According to PBEsol on r²SCAN geometries, one impact of a neutral 15 eV Ar atom on rearranged amorphous Si$_3$N$_4$ with F and NH (polar angle 0°, aim 0.1 Å from highest Si, trajectory clearing F at 0.6 Å above the top by 0.69 Å and Si at 0.8 Å below the top by 0.10 Å, T$_{slab}$ = 0 K, at F$_{max}$ on the projectile) (remark: not checked against measurements; one trajectory, not a mean; a learned potential made the glass) has a potential energy change ΔE$_{pot}$ from the resting slab and far-off projectile of 4.74 eV. According to DFT-r2SCAN, one impact of a neutral 25 eV Ar atom on Si(110) with one chemisorbed hydrogen atom on every atop site (incident along the surface normal, aim point 0.1 Å from the topmost Si, trajectory 0.91 Å from H (1.2 Å above the top) and 0.10 Å from a top Si, T = 0 K, at peak force on the projectile) (remark: not checked against measurements; one trajectory, not a mean) has a potential energy change ΔE$_{pot}$ from the resting slab and far-off projectile of 12.69 eV. At the DFT-r2SCAN level, one impact of a neutral 25 eV Ar atom on α-cristobalite SiO$_2$(101) with 4.9 Si–H per nm² (incident along the surface normal, aim point 0.1 Å from the topmost Si, trajectory 0.68 Å from H (1.3 Å above the top) and 0.10 Å from a top Si, T = 0 K, at peak force on the projectile) (remark: not checked against measurements; one trajectory, not a mean) shows a potential energy change ΔE$_{pot}$ from the resting slab and far-off projectile of 13.55 eV. At the r²SCAN+rVV10 on r²SCAN geometries level, one impact of a neutral 8 eV He atom on bare W(100) (incident along the normal, on a line that passes 1.29 Å from W at the top and 1.64 Å from W at the top, slab at 0 K, at the moment of the greatest force on the projectile) (remark: not checked against measurements; one trajectory, not a mean) shows a potential energy change ΔE$_{pot}$ from the resting slab and far-off projectile of 3.85 eV.